Simulation summary

LC-ωPBE-D3(BJ)/SMD//B3LYP-D4 run on the aqueous cleavage of the Sn-O bond of Sn(OH)3-OSn(OH)3 (a cluster model of SnO2) by acid hydrolysis with H3O⁺, 1 further explicit water, etchant at 1 mol/L, hydrolysis (remark: this method missed its lab check; includes the metal's uptake of water; the metal may hold too few waters; with so few waters the separated reactants lie too high, so the etchant seems too reactive; forms with a further bridge, which can be much lower, were left out) finished: ΔG of the reactant complex vs. separated reactants (25 °C) = -45.6 kJ mol⁻¹, free energy barrier to Sn–O bond breaking measured from the isolated reactants at 25 °C = -10.0 kJ mol⁻¹, product-complex free energy at 25 °C, referenced to the free reactants = -13.0 kJ mol⁻¹
rev-vdW-DF2//r2SCAN+rVV10 run on initially clean (10-10) surface of GaN after 2.0 N per nm² have each been replaced by 3 Cl, reaction N(surface) + 3 HCl(g) → 3 Cl(surface) + NH3(g), 0.99 nm² cell (remark: not checked against measurements) finished: mean differential reaction energy over the range from zero to this coverage = -3.91 eV, mean ΔE_rxn from 1.0 nm⁻² up to this coverage = -3.67 eV
PBEsol run on anatase TiO2/SiO2 (001) superlattice, 3 and 1 cation planes in turn, stress-free, space group C2, the ideal anatase cell's axes a ≤ b, single domain at 0 K and fixed strain (remark: the same calculation in r2SCAN+rVV10 missed its lab check) finished: mean out-of-plane relative permittivity over a field sweep of ±1 MV cm⁻¹ = 15.0, induced polarization perpendicular to the layers at E = 1 MV/cm = 1.24 μC/cm2, capacitive energy density with an electric field of 1 MV/cm across the layers = 0.61 J/cm³
r2SCAN with HSE06 band edges run on cassiterite (SnO2), Br on the O site, in the growth that favours it most, with chemical potentials relative to the elements of -1.25 eV for Br and -2.81 eV for O (remark: not converged with the cell's size; not checked against measurements) finished: ΔEf(q = +1) with the Fermi energy at the VBM = 1.24 eV, formation energy for EF in the middle of the band gap = 2.67 eV
r²SCAN run on NiAl (space group Pm-3m), in hydrostatic tension (remark: past the first instability in r2SCAN) finished: minimum Ni–Ni distance at maximum stress among atoms that are neighbors in the unstrained crystal = 3.32 Å, d_max(Ni–Ni) at peak stress over the neighbour pairs of the undeformed lattice = 3.32 Å, minimum Al–Al distance at maximum stress among atoms that are neighbors in the unstrained crystal = 3.32 Å, d_max(Al–Al) at peak stress over the neighbour pairs of the undeformed lattice = 3.32 Å, minimum Ni–Al distance at maximum stress among atoms that are neighbors in the unstrained crystal = 2.87 Å, largest separation of initially neighbouring nickel and aluminum atoms at the highest stress reached = 2.87 Å
HSE06 run on alpha-quartz SiO2, O-As pair (O_i–As_Si), charge 0, spin 1/2, about C1 symmetry, nucleus: As with 5 O at 1.71 to 1.78 Å, part of the defect, 1.72 Å from the atom with the most spin finished: CQ(⁷⁵As) = -53.0 MHz, η = 0.37, integrated spin magnetization in the atom's Voronoi volume = -0.021 electrons, Ns↑ − Ns↓ in the atom's PAW sphere = -0.007 electrons, p-orbital spin population in the atom's PAW sphere = -0.015 electrons, d-orbital spin population in the atom's PAW sphere = -0.005 electrons
PBEsol run on Nb, Zn-vacancy complex (V_Nb–Zn_Nb), in the lowest form on its migration path (remark: this method missed its lab check) finished: trace of the relaxation volume tensor = -11.8 Å³
LAK on r2SCAN geometries run on amorphous InGaZnO4 of low density (5.24 g/cm³), O atom (bonded to 2 In and 2 Zn at 1.99 to 2.25 Å), defect-free, quenched sample 5 (remark: such values missed their lab check; a learned potential made the glass) finished: C_Q(¹⁷O) = -1.83 MHz
r²SCAN run on Ta-Be compound TaBe3 (space group R-3m), r2SCAN structure finished: areal ballistic conductance for transport normal to the (0001) plane = 0.374 ×10¹⁵ S/m², areal ballistic conductance for transport normal to the (10-10) plane = 0.425 ×10¹⁵ S/m², areal ballistic conductance for transport normal to the (11-20) plane = 0.420 ×10¹⁵ S/m², areal ballistic conductance for transport normal to the (10-11) plane = 0.423 ×10¹⁵ S/m²
transition-state theory on rev-vdW-DF2//r2SCAN+rVV10 run on amorphous WO3 with an OH density of 4.1 nm⁻², as a model of native W oxide, reaction BuPO3H2 → O2P(OH)Bu* + H* (by O-H scission; BuPO3H2 = butylphosphonic acid), 1.46 nm² cell, gas at 10 Pa (remark: this method missed its lab check on sticking probabilities; a lower path may exist; one patch of a glass that a learned potential made; the product can fall back, so it assumes a further step that takes 1 s; the product is barely a minimum; with estimated vibrations) finished: log10 of the net turnover frequency in s⁻¹ at 150 °C, neglecting competing reactions = -7.1, log10 of the net turnover frequency in s⁻¹ at 250 °C, neglecting competing reactions = -6.5, log10 of the net turnover frequency in s⁻¹ at 350 °C, neglecting competing reactions = -8.1, log10 of the net turnover frequency in s⁻¹ at 450 °C, neglecting competing reactions = -9.3
r²SCAN run on aluminum nitride (AlN) (space group P63mc), ordered C-for-N substitution (1 per 8 N sites), wurtzite structure, neutral Al8N7C cell of symmetry Cm, in shear on (10-10) along [-12-10], other stresses relaxed (remark: the cell distorts with no load, and only one orientation of that was followed) finished: strain perpendicular to the slip plane at a shear strain of 1.4% = -0.1 %, strain perpendicular to the slip plane at a shear strain of 3.5% = -0.1 %, strain perpendicular to the slip plane at a shear strain of 7% = 0.0 %, strain perpendicular to the slip plane at a shear strain of 10.5% = 0.3 %, strain perpendicular to the slip plane at a shear strain of 14% = 0.8 %, strain perpendicular to the slip plane at a shear strain of 17.5% = 1.3 %
r²SCAN run on hcp Ru(0001) / 4 atomic planes of fcc Al(111) / hcp Ru(0001) junction, listed from the bottom up, strained by up to 2.8%, close-packed rows parallel (remark: an idealized interface) finished: interlayer separation d (lower Ru/Al) = 2.05 Å, closest Ru–Al contact between the aluminum layer and the ruthenium below it = 2.59 Å
HSE06 ΔSCF on r2SCAN+rVV10 geometries run on clean (-111) face of ZrO2 in the monoclinic phase, surface Zr atom (bonded to 6 O, and to O of the adsorbate; 1.3 Å below the adsorbate-free surface's top heavy atom) beside intact adsorbed iPrOH, coverage 0.75 per nm² (remark: its lab check passed, but had no case like this; its calibration, in a metal, may not carry over; less sure for a transition metal in a compound) finished: Zr 3d5/2 core-level binding energy (CLBE, from the surface's pre-adsorption vacuum level, aligned to one measured peak) = 186.82 eV
PBEsol on r2SCAN+rVV10 geometries run on short-circuited TiB2(0001)/AlN(0001)/TiB2(0001) capacitor with a wurtzite film and B-terminated electrodes, 8 cation planes thick, AlB2-type TiB2 strained to fit the film, abrupt single-domain model (remark: not checked against measurements) finished: out-of-plane electric field in the film (negative when opposite to the polarization) = 6.8 MV/cm
PBEsol (partly with r2SCAN force constants) + T-matrix and Boltzmann transport run on beta-Si3N4 (space group P63/m), interstitial O, neutral, 1e20 defects/cm³, averaged over directions (remark: the same calculation in r2SCAN missed its lab check; this method makes the pure crystal's conductivity far too high; a defect's relative effect may be much too large) finished: κL reduction at 300 K = 34 %
r2SCAN with semicore states run on amorphous In-Ga-O with In:Ga = 1:1, Ga atom (bonded to 5 O at 1.83 to 2.12 Å), defect-free, quenched sample 2 (remark: such values missed their lab check; a learned potential made the glass) finished: ⁷¹Ga QCC (C_Q) = -26.3 MHz